Task: estimate the a learned potential, quasi-harmonic to first order, on a structure that the potential relaxed and DFT didn't result for Ti<sub>2</sub>NbB<sub>4</sub> in Imm2.
Answer: α<sub>L</sub> (directional avg., 300 K, ML potential) 5.1 10⁻⁶/K, linear thermal expansivity α averaged over 300–1000 K with a machine-learned force field 6.7 10⁻⁶/K, average Grüneisen parameter at 300 K from a machine-learning potential 1.35, thermal pressure coefficient αK_T at 300 K (MLIP) 3.72 MPa/K, linear thermal expansion coefficient along the a axis at 300 K from a machine-learning potential 4.4 10⁻⁶/K and MLIP-predicted axial thermal expansion coefficient α<sub>b</sub> at 300 K 6.1 10⁻⁶/K